DFT results

At the HSE06 + transition-state theory with a kT/h prefactor level, a Si dangling bond (backed by two Si and one Ge, a model of the Pb1 centre) near the interface of SiO2 on Si0.75Ge0.25(001) strained to Si (1.0 Å into the Si0.75Ge0.25 from interface 1, total charge 0, reaction: Si-H + NH3 → Si-NH2 + H2) (remark: one path at one site in one model; the bonds that change differ from those named; an end point may not be fully relaxed; not checked against measurements) shows a log10(k_reverse [s⁻¹]) at 125 °C, incl. ZPE of -10.2 and a log10(k_reverse [s⁻¹]) at 400 °C, incl. ZPE of -0.5.
At the HISS + transition-state theory with a kT/h prefactor level, a near-interface Si dangling bond with one Ge and two Si back-bonds at SiO2-covered Si0.5Ge0.5(001) strained to Si (0.8 Å into the Si0.5Ge0.5 from interface 2, total charge +1, reaction: Si-H + H in a bond of the channel → bare Si + H2) (remark: one path at one site in one model; the H2 is bound to the site; the same calculation in HSE06 missed its lab check) shows a log10(k_reverse [s⁻¹]) at 125 °C, incl. ZPE of 8.2 and a log10(k_reverse [s⁻¹]) at 400 °C, incl. ZPE of 10.4.
According to HISS + transition-state theory with a kT/h prefactor, a threefold-coordinated Si atom with one dangling bond and three Si neighbours, near the interface between HfO2 and Si(001) (0.7 Å into the Si from interface 2, the lower (001) face of Si against HfO2, total charge 0, reaction: Si• + H2O → Si-OH + H) (remark: one path at one site in one model; the bonds that change differ from those named; the released atom ends up bonded, not free; only one step of a longer route, starting from an intermediate; not checked against measurements) has a log10(k_reverse [s⁻¹]) at 125 °C, incl. ZPE of -9.3 and a log10(k_reverse [s⁻¹]) at 400 °C, incl. ZPE of 0.0.
According to r²SCAN+rVV10 + transition-state theory with a kT/h prefactor, an O vacancy near the interface of amorphous Hf0.5Zr0.5O2 on amorphous SiO2 (0.3 Å into the amorphous Hf0.5Zr0.5O2 from interface 1, total charge 0, reaction: the O vacancy + H2 → 2 H on its cations) (remark: one path at one site in one model; the H2 is bound to the site; not checked against measurements) has a log10(k_reverse [s⁻¹]) at 125 °C, incl. ZPE of -2.0 and a log10(k_reverse [s⁻¹]) at 400 °C, incl. ZPE of 4.3.